Computed values

- (111) FeMn2Si surface (No. 216): r2SCAN meta-GGA surface energy γ 2.29 J/m^2
- (001) Zn2MnBa2As2O2 surface (No. 139): r2SCAN meta-GGA surface energy γ 0.83 J/m^2
- (221) SnNiCoSc surface (No. 216): r2SCAN meta-GGA surface energy γ 1.79 J/m^2
- (001) NiZr3Ge3 surface (No. 12), no spin: r2SCAN meta-GGA surface energy γ 1.54 J/m^2
- (010) PtTa11Si24 surface (No. 5): r2SCAN meta-GGA surface energy γ 2.06 J/m^2
- ZrTaOs (Imma), (100) surface: r2SCAN meta-GGA surface energy γ 2.75 J/m^2
- (210) TiNi2O4 surface (No. 227): r²SCAN+U surface energy γ 1.73 J/m^2
- BaLu2O4 (Cmcm), (110) surface: r2SCAN meta-GGA surface energy γ 1.03 J/m^2
- LaNi2SnSb (P4/nmm), (101) surface, no spin: r2SCAN meta-GGA surface energy γ 1.12 J/m^2
- (10-13) SnCuDy surface (No. 186): r2SCAN meta-GGA surface energy γ 1.33 J/m^2
- (100) Ni5S8 surface (No. 216), no spin: DFT (PBEsol) surface energy γ 0.45 J/m^2
- AgIn2AsSe2 (I-4m2), (001) surface: r2SCAN meta-GGA surface energy γ 0.21 J/m^2
- (510) monoclinic FeGe surface: r2SCAN meta-GGA surface energy γ 1.28 J/m^2
- (100) InRb2Ge4As7 surface (No. 8): r²SCAN+rVV10 surface energy γ 0.33 J/m^2
- (10-1) In5Co2Zr4 surface (No. 10), no spin: DFT (PBEsol) surface energy γ 1.21 J/m^2
- (118) Zn5TeS4 surface (No. 119): r²SCAN+rVV10 surface energy γ 0.69 J/m^2